The reaction O-SiH(NMe2)2* + H → O-SiH(NMe2)(NMeCH2)* + H2 (hydrogen abstraction by a radical; following O-H* + SiH(NMe2)3 → O-SiH(NMe2)2* + HNMe2; the grafted Si is bonded to one O of the surface) on α-cristobalite SiO2(101) with 4.9 single silanols per nm² (1.63 nm² cell) was studied in ωB97M-V//r2SCAN+rVV10 with a CCSD(T) cluster correction (remark: not checked against measurements), where its Ea from the adsorbed state equals 0.29 eV, its ΔE‡ measured from the infinitely separated reactants equals 0.36 eV, its Eb,rev referenced to the adsorbed products equals 0.74 eV and its Ea,overall incl. desorption (largest energy increase from any state to a later one) equals 0.36 eV.